Calculated properties

| Compound | Space group | Theory | Result |
|---|---|---|---|
| RbAlS₂O₈ | P3̄m1 | r2SCAN shifted to the HSE06 gap | n(0) 1.53; optical dielectric constant 2.33; real refractive index (589 nm) 1.53; optical birefringence (λ → ∞) 0.008; double refraction for 589 nm light 0.009; Abbe's number 91 |
| Al₂Cu₄La₃ | C2/m | DFT-r2SCAN | aluminum 3p occupation number per atom 2.5; barycentre of the filled part of the Al 3p band referenced to the Fermi energy -2.27 eV |
| KTa5O13 | Pbcm | DFT-r2SCAN | nearest-neighbour bond length d(Ta–O) 1.87 Å; nearest-neighbour bond length d(K–O) 2.70 Å |
| SnAu₃Ba₄ | Pmm2 | DFT-r2SCAN | plasma frequency 2.61 eV; root-mean-square Fermi velocity 3.72 ×10⁵ m/s; figure of merit ρ_0λ 28.7 ×10⁻¹⁶ Ω m²; ω_p,min 1.48 eV; ħω_p (max) 3.22 eV; ρλ product along the best axis 19.5 ×10⁻¹⁶ Ω m² |